Simulation summary

At the r2SCAN meta-GGA level, P_Si–H complex near the SiO$_{2}$/Si(001) interface (model 3) (7.7 Å into the Si from interface 1) (remark: one site in one model; the passivant doesn't stay bonded at the defect; its depth differs with its charge; not checked against measurements) shows an E$_{b}$ (positive if bound) vs. H_i at a depth of 8.3 Å in Si, at E$_{F}$ = E$_{v}$(Si) of -0.28 eV.